Simulation summary

Compound & Symmetry & Method & CBM effective mass [m₀] \\
\hline
As1 Bi1 Cs4 O5 & Cm & PBEsol & 1.58 \\